Calculated properties

InHfTaO6 [P-31c, trigonal] was studied in r²SCAN, where its hole eff. mass (ab plane) equals 7.6 m_0 and its c-axis hole effective mass equals 0.98 m_0.

Within r2SCAN+rVV10, C2H11N9O8 [Cc] is found to have a valence-band hole effective mass at an angle of 13° to a of 9.0 m_0, a mh* (13° from c*) of 31 m_0 and a mh* along b of 35 m_0.